- BeSiP₂, thin (112̄0)-oriented layer, thickness t ≈ 11 Å (ordered-cell indices): PBEsol ionization potential 5.27 eV
- Sb2SeTe2 (R3m), sheet, 3 layers: PBE+D3(BJ) (remark: doubtful) ionization potential 5.25 eV
- rhombohedral MoSTe (R3m, no. 160), two-dimensional (2D) nanosheet, layer number N = 1: LDA (remark: doubtful) ionization potential 6.16 eV
- trigonal GaAl₂As₂Sb (P3m1, no. 156), (112̄0)-oriented surface, 8.3 Å slab: HSE06 ionization potential 5.45 eV
- rosiaite-type CaSb₂O₆, (112̄0)-oriented surface, 5.3 Å slab: r2SCAN+D4 ionization potential 7.20 eV
- monoclinic Sn₂S₃Se (Cm, no. 8), two-dimensional (2D) nanosheet, layer number N = 1: HSE06 (remark: doubtful) ionization potential 6.97 eV
- CuZnO₂, thin (110)-oriented layer, film thickness ca. 8 Å, Miller indices {110} in the underlying tetragonal lattice, Pb substitution at the outermost Cu positions: HSE03 ionization potential 5.59 eV
- YScInN3 (I4mm), (110) surface, 7.0 Å film: r²SCAN ionization potential 3.79 eV
- SrFI, two-dimensional (2D) nanosheet: r²SCAN ionization potential 7.08 eV
- trigonal MoSeTe (P3̄m1, no. 164), two-dimensional (2D) nanosheet, layer count 2: PBE ionization potential 5.43 eV
- trigonal Al₃AsSb₂ (P3m1, no. 156), (112̄0)-oriented surface, 6.4 Å slab: HSE06 ionization potential 5.47 eV
- GeO2 (P43212), (100) surface, 10.0 Å film: HSE06 ionization potential 9.66 eV